Simulation summary

When an unsupported (110) film with a thickness of 1.87 nm, made of OsSi [Pm-3m, #221] (at 300 K, for charge transport in the [1-10] direction in a slab of 9 atomic planes) is calculated with PBEsol + non-self-consistent spin-orbit coupling on rescaled r2SCAN geometries (remark: not checked against measurements), the ballistic conductance per width is 9.45 G₀/nm, the ballistic conductance per cross-sectional area is 0.392 ×10¹⁵ S/m², the ratio to the bulk's ballistic conductance per area is 1.14 and the ratio to the bulk's conductivity (at the same constant relaxation time) is 0.601. When an O vacancy with added H and F near the interface of GeO2 on Ge(001) (0.4 Å into the a-GeO2 from interface 1) is calculated with HISS (remark: one site in one model; not checked against measurements), the passivation reaction energy (negative if exothermic) exchanging atoms with H2 molecules and F2 molecules (Fermi level at mid-gap of Ge) is -4.17 eV and the passivation reaction energy (negative if exothermic) from HF (Fermi level at mid-gap of Ge) is -1.13 eV. We ran rev-vdW-DF2 on an ordered monolayer of the sulfonic acid C10H5F17O3S (R-SO3H → RSO3* + ½ H2, R = 1H,1H,2H,2H-perfluorodecyl) on bare (0001)-oriented cobalt surface (molecules packed at 3.17 per nm², 1 to a cell) (remark: this kind of calculation missed its lab check) and found that its monolayer thickness (from the uncoated surface's top atom to the molecules', not counting H) is 14.2 Å. When the Si-Ti pair (Si_N–Ti_Si) in β-Si3N4 [P63/m, #176] (charge 0, spin 1/2, on the N site with 3 Si at a mean 1.73 Å, about Cs symmetry, nucleus: Ti with 4 N at 2.15 to 2.52 Å and 1 Si at 2.32 Å, part of the defect and with the most spin) is calculated with HSE06 (remark: transition-metal guests' couplings missed their lab check; the orbital term is left out, and may be large), the axial ⁴⁷Ti hyperfine coupling b (A∥ = a + 2b) is 12.4 MHz. We ran ωB97X-D3(BJ) on the ligand-exchange pathway from TiBr4 + Ga(CH3)3 to Ti(CH3)Br3 + Ga(CH3)2Br in the gas phase and found that its Ti-C distance (new bond in the first product) is 2.01 Å, its Ti-C Mayer bond order (new bond in the first product) is 1.23, its Hirshfeld charge on the Ti in the first product is 0.37 e, its Ga-Br distance (new bond in the second product) is 2.31 Å, its Ga-Br Mayer bond order (new bond in the second product) is 1.02 and its Hirshfeld charge on the Ga in the second product is 0.50 e. When initially clean Ge(100)-p(2×2) with buckled dimers after adsorption of 3.1 I atoms per nm² (1.28 nm² slab cell) is calculated with r2SCAN+rVV10, the number of broken back bonds in the cell is 0. We ran r2SCAN on antipolar orthorhombic (Pbca) HfO2 with Sr on 6.25% of the cation sites and compensating vacancies on 3.12% of the O sites (clamped to the polar phase's (111) plane at +2% biaxial strain, in its own lowest orientation, one quasi-random Hf30Sr2O62 cell) (remark: not checked against measurements) and found that its shortest edge of the pseudocubic cell is 5.077 Å, its middle edge of the pseudocubic cell is 5.154 Å and its longest edge of the pseudocubic cell is 5.300 Å. When an O atom (bonded to 1 In, 1 Ga and 1 Zn; 2.84 Å from the defect) at an O vacancy holding one H (charge -1; as H on metal; the missing O was bonded to 2 In, 1 Ga and 1 Zn; nearest metals Ga at 2.1 Å, In at 2.2 Å, Zn at 2.2 Å, In at 2.4 Å and Zn at 3.2 Å) in amorphous InGaZnO_x (In/Ga/Zn molar ratio 1/3/2) is calculated with HSE06 on r2SCAN geometries (remark: such values missed their lab check; a learned potential made the glass; it may ionize in a larger cell; metals trap two of the electrons, and in HSE06 such forms are almost never as stable as charge +1), the quadrupole coupling C_Q of ¹⁷O is 3.49 MHz. When Au on In's site in zinc-blende InAs [F-43m] (neutral, 2 unpaired electrons, 1e20 defects/cm³) is calculated with PBEsol (partly with r2SCAN force constants) + T-matrix and Boltzmann transport (remark: the same calculation in r2SCAN missed its lab check; leaves out scattering by the defect's spin or reorientation; from a small supercell, whose images affect the defect strongly; the host's gap nearly or wholly closes in this functional), the mean phonon-defect scattering rate (0.5 THz) is 1.3 ns⁻¹, the mean phonon-defect scattering rate (1 THz) is 81 ns⁻¹, the mean phonon-defect scattering rate (1.5 THz) is 64 ns⁻¹ and the mean phonon-defect scattering rate (2 THz) is 44 ns⁻¹. When an In atom (bonded to 4 O; 3.42 Å from the defect) at an O vacancy holding one H (charge +1; as H on metal; the missing O was bonded to 4 In; nearest metals In at 2.1 Å, In at 2.1 Å, In at 2.4 Å, In at 2.5 Å and Ga at 3.4 Å) in a-InGaO (In:Ga = 2:1) is calculated with r2SCAN (remark: such values missed their lab check, which had only other elements; a learned potential made the glass), the quadrupole coupling C_Q of ¹¹⁵In is -155 MHz and the field-gradient asymmetry η is 0.50. We ran transition-state theory on r2SCAN+rVV10 on one adsorbed nickel atom at a step with a triangular microfacet (B type) on the (0001) surface of magnesium (remark: this method missed its lab check on barriers; the adatom is metastable, as it's lower once it enters or rearranges the surface; only a scale, as the barrier is under 3 kT) and found that its rate per path of hopping on the terrace (250 °C) is 2.7e+11 s⁻¹ and its rate per path of hopping on the terrace (400 °C) is 4.6e+11 s⁻¹. When an O atom (bonded to 1 In and 2 Ga; 3.75 Å from the defect) at an O vacancy holding one H (charge -1; as H on metal; the missing O was bonded to 1 In, 1 Ga and 1 Zn; nearest metals Ga at 1.5 Å, In at 1.8 Å, Zn at 2.3 Å, In at 3.4 Å and Ga at 3.6 Å) in amorphous InGaZnO_x (In/Ga/Zn molar ratio 1/4/1) is calculated with r2SCAN (remark: such values missed their lab check; a learned potential made the glass; metals trap two of the electrons, and in HSE06 such forms are almost never as stable as charge +1), the quadrupole coupling C_Q of ¹⁷O is 5.89 MHz and the field-gradient asymmetry η is 0.56. We ran r2SCAN on Hf at the fcc Cu Σ9 (221)[1-10] symmetric tilt GB (solute coverage of one atom per 0.77 nm²) (remark: not checked against measurements) and found that its free-surface segregation energy from a substitutional site in bulk Cu (negative if bound) (solute left where the cleavage finds it) is 0.03 eV. We ran RPBE//rev-vdW-DF2 on the elementary step AlCl3* → AlCl2* + Cl* on IrAl(110) (Al/Ir termination, F precoverage 9.8 nm⁻²) (slab cell with a surface area of 1.02 nm²) (remark: the layer has a lower arrangement that the search missed; the surface itself rearranges; counts from the reactant's rearranged layer; the search may have missed a lower arrangement of the layer; may include a further rebuilding of the surface; it binds differently on the clean surface; the clean surface's value is doubtful) and found that its energy of the transition state less that on the clean surface, both relative to the gas is -0.06 eV. When interstitial Pd in α-quartz GeO2 [P3121] (with the pure elements as reservoirs) is calculated with rev-vdW-DF2 with HSE06 band edges (remark: a lower state may be missing; not checked against measurements), the formation energy with Fermi level in mid gap is 1.88 eV and the most stable charge with Fermi level in mid gap is 1 e. We ran PBEsol on the band of the rock of SiH2 bonded to two O (mixed with the skeletal bend at SiH2 bonded to two O; one mode per cell) at the reacting site after the step O-SiH3* + H2O → O-SiH2(OH)* + H2 (earlier: SiH3(NiPr2) binds at O-H and loses NiPr2 as HNiPr2) on a-InGaZnO4 surface at a coverage of 6.9 OH/nm² (1.2 nm² per periodic cell) (remark: not checked against measurements; one small patch, and a learned potential made the glass; the product may have lower forms; rough, from few k-points) and found that its infrared intensity (per cell, summed over both in-plane directions) is 18 km/mol. We ran HISS on Ga substituting for Al near the a-Al2O3/a-In3GaZn2O8 interface (d = 0.5 Å from interface 1 into a-Al2O3, local coordination 4 × O) (remark: one site in one model; shallow levels aren't counted) and found that its stable charge across the gap of amorphous In3GaZn2O8 is 0.00 e. When the aqueous cleavage of the Si-N bond of Si(NH2)3-N(CH3)SiH3 (a cluster model of SiCN) by water (3 further explicit waters, in pure water, associative path) is calculated with ωB97M-V/C-PCM//B3LYP-D4 (remark: this method missed its lab check), the Gibbs energy of the second transition state relative to the separated reactants (H transfer, 25 °C) is 35.5 kJ/mol, the Gibbs energy of the second intermediate relative to the separated reactants (adduct, 25 °C) is 11.4 kJ/mol and the Gibbs energy of the third transition state relative to the separated reactants (Si-O forms, 25 °C) is 63.3 kJ/mol. When Sc substituting for Si at the Si core of an intrinsic (vacancy-type) Frank partial in SiC [P63mc, #186] (4H polytype, b = 1/4[0001], ξ along ⟨11-20⟩, faulted (0001) plane, lowest-energy core among those searched, 12.3 Å line length per defect) is calculated with HSE06 on r2SCAN geometries (remark: the same calculation in r2SCAN missed its lab check in Si; the clean core has a lower form, which was corrected for), the binding energy to the dislocation (positive if they attract, Fermi level 0.59 eV above the valence band) is 4.10 eV and the binding energy to the dislocation (positive if they attract, Fermi level 2.27 eV above the valence band) is 2.12 eV. We ran r2SCAN-D4/SMD//B3LYP-D4 with no outer waters on complex formation in water (C6H6O2 + [Sn(OH)6]²⁻ → [Sn(C6H4O2)(OH)4]²⁻ + 2 H2O) (ligand, in any protonation state: catecholate) (remark: not checked against measurements, and ωB97M-V/SMD's mean absolute error on binding constants is 9.3 log units) and found that its log10 of the equilibrium constant at 25 °C is 11.7. We ran HSE06 on Pt substituting for Al in GaAlSb2 [P-4m2, #115] (ordered phase of the alloy) and found that its distance from the Pt atom to its nearest neighbour, Sb (charge +1) is 2.57 Å, its displacement of the Pt atom from the lattice site (charge +1) is 0.16 Å, its distance from the Pt atom to its nearest neighbour, Sb (charge 0) is 2.57 Å, its displacement of the Pt atom from the lattice site (charge 0) is 0.14 Å, its distance from the Pt atom to its nearest neighbour, Sb (charge -1) is 2.57 Å and its displacement of the Pt atom from the lattice site (charge -1) is 0.08 Å. We ran PBEsol on HSE06 geometries on the F-Mg pair (F_O–Mg_Hf) in HfZrO4 [Pc, #7] (polar orthorhombic phase, Hf and Zr in alternate (001) planes, charge 0, spin 1/2, on the O site with 1 Hf and 2 Zr at a mean 2.11 Å, about C1 symmetry, nucleus: O with 2 Hf at 2.02 to 2.21 Å and 1 Zr at 2.17 Å, 2.6 Å from the atom with the most spin) (remark: this charge is never the stable one) and found that its isotropic ¹⁷O hyperfine coupling a is -9.90 MHz, its axial ¹⁷O hyperfine coupling b (A∥ = a + 2b) is -18.0 MHz, its quadrupole coupling eQVzz/h of ¹⁷O is 1.67 MHz and its net spin on the atom (in its Voronoi cell) is 0.114 electrons. When Fe substituting for Ga in monoclinic Ga2O3 (Ga octahedral site, q=+1, 2 unpaired spins, no phonon scattering by free carriers, 1E20 cm-3, axes ordered b < c < a) is calculated with r2SCAN + T-matrix and Boltzmann transport (remark: this method missed its lab check on dopants that give free carriers; the defect's scattering is probably a little low; leaves out scattering by the defect's spin or reorientation; the change in the bonds probably reaches beyond the atoms calculated), the lattice thermal conductivity at 300 K (along a) is 13.7 W/(m K), the lattice thermal conductivity at 300 K (along b) is 21.9 W/(m K) and the lattice thermal conductivity at 300 K (perpendicular to a and b) is 17.6 W/(m K). We ran DD-PBE0 on HSE06 geometries on Ag substituting for Ti in antiferrodistortive SrTiO3 (charge -1, spin 1, about C1 symmetry, nucleus: Ti with 6 O at 1.84 to 2.06 Å, 3.9 Å from the atom with the most spin, mean of 3 alike) (remark: some of the distortion may be the host's own) and found that its net spin on the atom (in its Voronoi cell) is 0.020 electrons.